Simulation summary

Task: estimate the r2SCAN-D4/SMD//B3LYP-D4 result for the aqueous cleavage of the Si-Si bond of Si(OSiH3)2(SiH3)-SiH3 (a cluster model of silicon under its native oxide) by HF2⁻ (3 further explicit waters, etchant at 1 mol/L, associative path) (remark: this method missed its lab check).
Answer: free energy of the pre-reaction complex with respect to the isolated reactants at 25 °C 30.9 kJ mol⁻¹, free energy of the Si–F bond-forming transition state TS1 relative to the isolated reactants at 25 °C 38.0 kJ mol⁻¹, G_rel of the 1st intermediate (adduct, T = 25 °C, referenced to separated reactants) 36.1 kJ mol⁻¹, ΔG_TS2 (Si-Si breaking, T = 25 °C, relative to the free reactants) 58.8 kJ mol⁻¹, ΔG(separated reactants → Int2) at 25 °C, with the bond cleaved and a new substituent on the central atom 43.9 kJ mol⁻¹ and ΔG‡ of TS3 (step with 2 H transfers) with respect to the separated reactants at 25 °C 49.4 kJ mol⁻¹